RbMnHfF7 in Cmcm was studied in r2SCAN+U (remark: the magnetic order is undecided), where its largest atomic magnetic moment equals 4.31 Bohr magnetons, its saturation magnetisation μ_0M_s equals 0.39 T and its energy of the lowest non-ferromagnetic order relative to the ferromagnetic state equals 0.0 meV per magnetic atom.

Within r2SCAN, MnH2 in I4/mmm is found to have a largest atomic magnetic moment of 2.63 Bohr magnetons, a saturation magnetisation μ_0M_s of 1.88 T, an absolute spin polarisation at the Fermi level of 80 % and an energy of the lowest non-ferromagnetic order relative to the ferromagnetic state of 113 meV per magnetic atom.

Within r2SCAN, Zr2Al in I4/mmm (remark: the magnetic order is undecided) is found to have a largest atomic magnetic moment of 0.22 Bohr magnetons, a saturation magnetisation μ_0M_s of 0.08 T, an absolute spin polarisation at the Fermi level of 34 % and an energy of the lowest non-ferromagnetic order relative to the ferromagnetic state of 3 meV per magnetic atom.

Within r2SCAN, Cs4VP2F2 in I4/mmm (remark: the magnetic order is undecided) is found to have a largest atomic magnetic moment of 1.11 Bohr magnetons, a saturation magnetisation μ_0M_s of 0.04 T, an absolute spin polarisation at the Fermi level of 100 % and an energy of the lowest non-ferromagnetic order relative to the ferromagnetic state of 0.0 meV per magnetic atom.

V2MoZn in Fm-3m was studied in r2SCAN, where its largest atomic magnetic moment equals 1.68 Bohr magnetons, its saturation magnetisation μ_0M_s equals 0.00 T, its absolute spin polarisation at the Fermi level equals 0.0 % and its energy of the lowest non-ferromagnetic order relative to the ferromagnetic state equals -133 meV per magnetic atom.

Within r2SCAN, Mg2NiMn3O8 in Cm is found to have a largest atomic magnetic moment of 3.79 Bohr magnetons, a saturation magnetisation μ_0M_s of 0.00 T and an energy of the lowest non-ferromagnetic order relative to the ferromagnetic state of -52 meV per magnetic atom.

Within r2SCAN, FeOF in I4_1md is found to have a largest atomic magnetic moment of 3.77 Bohr magnetons, a saturation magnetisation μ_0M_s of 0.00 T and an energy of the lowest non-ferromagnetic order relative to the ferromagnetic state of -295 meV per magnetic atom. As measured, FeOF (P42/mnm) has an ordered moment of 4.8 μB (for Fe, 4.2 K).

EuInAlS4 in Ama2 was studied in r2SCAN+rVV10 (remark: the magnetic order is undecided), where its largest atomic magnetic moment equals 6.86 Bohr magnetons, its saturation magnetisation μ_0M_s equals 0.49 T and its energy of the lowest non-ferromagnetic order relative to the ferromagnetic state equals 0.0 meV per magnetic atom.